Task: estimate the DFT (PBE) result for TaWO4 in Cmmm, no. 65.
Answer: enthalpy of formation -2.19 eV atom⁻¹

Task: estimate the DFT (PBEsol) result for ordered Hg0.25Zn0.75S0.5Se0.5 in P3m1, no. 156.
Answer: K0 66 GPa